{"compound": "one Br atom on free-standing graphene with a divacancy whose 4 rim atoms are replaced by N and O in turn", "method": "r2SCAN+rVV10", "remark": "barely checked against measurements", "binding energy at the most stable site (relative to the free atom, positive if bound) [eV]": 1.08, "energy relative to ½ Br2, at its deepest site [eV]": 0.08, "relative stability vs an adatom on the pristine sheet at the deepest site (negative = more stable) [eV]": -0.34}
{"compound": "Ru", "space_group": "P63/mmc", "system": "O-S pair (interstitial O and S on Ru's site), 96-site supercell", "method": "RPBE on rescaled r2SCAN geometries", "remark": "not checked against measurements; the interaction reaches far, so further shells and periodic images may matter", "binding energy of the lowest-energy configuration found (positive = attractive) [eV]": 1.266}
{"compound": "Mo", "space_group": "Im-3m, cubic", "system": "substitutional Cu-Cl pair (both on Mo sites), 108-site supercell, 2.87 Å apart, on lattice sites 3.15 Å apart, sharing 4 host neighbours", "method": "DFT-r2SCAN", "remark": "this method missed its lab check on indium's pairs in Cu and Ag", "binding energy (positive for attraction) [eV]": 0.413}
{"compound": "Ir", "space_group": "Fm-3m, cubic", "system": "interstitial H paired with interstitial N, 108-site supercell, 2.20 Å apart, sharing no host neighbours, H beside 3 Ir, N beside 4 Ir", "method": "PBEsol on rescaled r2SCAN geometries", "remark": "not checked against measurements", "binding energy (positive for attraction) [eV]": 0.021}
{"compound": "Co", "space_group": "Fm-3m, cubic", "system": "N_i–N_i defect pair, 108-site supercell, 2.61 Å apart, sharing 2 host neighbours, each N beside 6 Co", "method": "RPBE on rescaled r2SCAN geometries", "remark": "not checked against measurements", "binding energy (positive for attraction) [eV]": -0.194}
{"compound": "Al", "space_group": "Fm-3m, cubic", "system": "defect pair formed by two off-centre F-on-Al substitutionals, 108-site supercell, 2.28 Å apart, on lattice sites 4.88 Å apart, sharing 2 host neighbours, each F beside 3 Al", "method": "RPBE on rescaled r2SCAN geometries", "remark": "the same calculation in r2SCAN missed its lab check on indium's pairs in Cu and Ag; may include binding to the vacancy beside F; the interaction reaches far, so further shells and periodic images may matter", "binding energy (positive for attraction) [eV]": 0.294}
{"compound": "one Ca atom on free-standing monolayer 1H-MoSe2 with one Mo vacancy", "method": "HSE06+rVV10 on r2SCAN+rVV10 geometries", "remark": "the same calculation in r2SCAN+rVV10 missed its lab check", "binding energy at the most stable site, relative to the free atom (positive = bound) [eV]": 6.41, "ETS (through-sheet penetration, free atom = 0) [eV]": -4.20, "lowest-energy-site energy with respect to an adatom on the pristine monolayer [eV]": -5.19, "ETS for penetration vs. adatom on the pristine sheet [eV]": -2.98}
{"compound": "single Y atom on freestanding pristine monolayer MoTe2 in the 1H phase", "method": "rev-vdW-DF2 on r2SCAN+rVV10 geometries", "remark": "the same calculation in r2SCAN+rVV10 missed its lab check; at its deepest site the atom has taken the place of one Mo, which it pushed off", "binding energy at the most stable site, relative to the free atom (positive = bound) [eV]": 3.03}
{"compound": "single Sb atom on freestanding monolayer 1H-MoTe2 with a V_Mo defect", "method": "RPBE on r2SCAN+rVV10 geometries", "remark": "the same calculation in r2SCAN+rVV10 missed its lab check", "binding energy at the most stable site, relative to the free atom (positive = bound) [eV]": 2.37, "ETS (through-sheet penetration, free atom = 0) [eV]": -0.36, "lowest-energy-site energy with respect to an adatom on the pristine monolayer [eV]": -2.38, "ETS for penetration vs. adatom on the pristine sheet [eV]": -0.37}
{"compound": "one Nb atom on free-standing monolayer 1T-TiS2 with one S vacancy in the upper face", "method": "rev-vdW-DF2 on r2SCAN+rVV10 geometries", "remark": "the same calculation in r2SCAN+rVV10 missed its lab check; a lower state that displaces an atom of the sheet isn't counted; a site away from the opening is lower", "binding energy at the most stable site, relative to the free atom (positive = bound) [eV]": 6.21, "lowest-energy-site energy with respect to an adatom on the pristine monolayer [eV]": 0.13}
{"compound": "Rh", "space_group": "Fm-3m, cubic", "system": "N_i–N_i defect pair, 108-site supercell, 2.88 Å apart, sharing 2 host neighbours, each N beside 6 Rh", "method": "DFT-r2SCAN", "remark": "not checked against measurements", "binding energy (positive for attraction) [eV]": -0.207}
{"compound": "one Ti atom adsorbed on a freestanding 1H-MoS2 monolayer bearing one upper-surface V_S, at 2% biaxial tension", "method": "HSE06+rVV10 on r2SCAN+rVV10 geometries", "remark": "the same calculation in r2SCAN+rVV10 missed its lab check", "binding energy at the most stable site, relative to the free atom (positive = bound) [eV]": 5.28, "ETS (through-sheet penetration, free atom = 0) [eV]": -1.79, "lowest-energy-site energy with respect to an adatom on the pristine monolayer [eV]": -2.73, "ETS for penetration vs. adatom on the pristine sheet [eV]": 0.76}
{"compound": "Cu", "space_group": "Fm-3m, cubic", "system": "substitutional Co-P pair (both on Cu sites), 108-site supercell, 4.38 Å apart, on lattice sites 4.37 Å apart, sharing 2 host neighbours", "method": "RPBE on rescaled r2SCAN geometries", "remark": "the same calculation in r2SCAN missed its lab check on indium's pairs in Cu and Ag", "binding energy (positive for attraction) [eV]": 0.030}
{"compound": "one Cl atom on free-standing pristine monolayer 1H-MoS2", "method": "r2SCAN+rVV10", "remark": "barely checked against measurements", "binding energy at the most stable site (relative to the free atom, positive if bound) [eV]": 0.83, "energy relative to ½ Cl2, at its deepest site [eV]": 0.46}
{"compound": "single V atom on freestanding 1H-phase MoTe2 monolayer with two Te vacancies on opposite faces at nearest sites", "method": "RPBE on r2SCAN+rVV10 geometries", "remark": "the same calculation in r2SCAN+rVV10 missed its lab check", "binding energy at the most stable site, relative to the free atom (positive = bound) [eV]": 3.75, "ETS (through-sheet penetration, free atom = 0) [eV]": -2.88, "lowest-energy-site energy with respect to an adatom on the pristine monolayer [eV]": -2.28, "ETS for penetration vs. adatom on the pristine sheet [eV]": -1.41}
{"compound": "RuAl", "space_group": "Pm-3m, cubic", "system": "Cu_Ru + N_i defect complex, CsCl type structure, 108-site supercell, 3.72 Å apart, sharing 1 host neighbour, N beside 2 Al and 4 Ru", "method": "DFT-r2SCAN", "remark": "not checked against measurements", "binding energy (positive for attraction) [eV]": -0.107}
{"compound": "single Ga atom on unsupported 1H-phase MoSe2 monolayer with a Mo vacancy and three of the Se atoms bonded to it also missing, cut from the upper face", "method": "rev-vdW-DF2 on r2SCAN+rVV10 geometries", "remark": "the same calculation in r2SCAN+rVV10 missed its lab check", "binding energy at the most stable site, relative to the free atom (positive = bound) [eV]": 2.90, "ETS (through-sheet penetration, free atom = 0) [eV]": -2.28, "lowest-energy-site energy with respect to an adatom on the pristine monolayer [eV]": -1.78, "ETS for penetration vs. adatom on the pristine sheet [eV]": -1.16}
{"compound": "free-standing monolayer 1H-MoS2 with one Re_Mo substitutional defect and one adsorbed Sn atom", "method": "HSE06+rVV10 on r2SCAN+rVV10 geometries", "remark": "the same calculation in r2SCAN+rVV10 missed its lab check; a lower state that displaces an atom of the sheet isn't counted", "binding energy at the most stable site, relative to the free atom (positive = bound) [eV]": 1.20, "lowest-energy-site energy with respect to an adatom on the pristine monolayer [eV]": -0.04}
{"compound": "one In atom on free-standing pristine monolayer 1H-WSe2, at 6% biaxial tension", "method": "rev-vdW-DF2 on r2SCAN+rVV10 geometries", "remark": "the same calculation in r2SCAN+rVV10 missed its lab check", "binding energy at the most stable site, relative to the free atom (positive = bound) [eV]": 1.52, "ETS (through-sheet penetration, free atom = 0) [eV]": 1.50}
{"compound": "one Cd atom on a free-standing 1H-WS2 sheet missing one complete WS_6 trigonal prism", "method": "RPBE on r2SCAN+rVV10 geometries", "remark": "the same calculation in r2SCAN+rVV10 missed its lab check; the empty opening is metastable", "binding energy at the most stable site, relative to the free atom (positive = bound) [eV]": 3.21, "lowest-energy-site energy with respect to an adatom on the pristine monolayer [eV]": -3.36}